Formula, Symmetry, Functional, Result
LiMnVO4F, No. 2, r²SCAN+U, net magnetic moment μ 0.0 μB per atom
TeSe2, No. 3, HSE06, calculated bandgap energy 1.2 eV
RbNa3Pt2C4, No. 11, r2SCAN, mass per unit volume 4.92 g/cm^3; energy above the lowest-energy combination of other phases 30 meV per atom; cohesive energy of the solid 4.71 eV atom⁻¹
ScVGe, No. 139, r2SCAN, net magnetic moment μ 0.0 μB per atom